Calculated properties

Calculations on MgSn (space group Pm-3m) with PBEsol yield a DOS within ~0.2 eV of E_F of 0.480 states/eV per atom.

With PBEsol, we obtain for Mo2As3 (space group C2/m) ([001] axis strained uniaxially by +2%) a DOS within ~0.2 eV of E_F of 0.406 states/eV per atom, a strain energy of 3.650 meV/atom and a uniaxial stress σ (positive in tension) of 3.427 GPa.